Simulation summary

beta-zirconium monosilicide (Cmcm), (110) face, 10.5 Å slab / PBE / work function 2.7 eV
GeSiC (Imm2), (010) face, 6.8 Å slab / PBE+D3(BJ) / work function 4.8 eV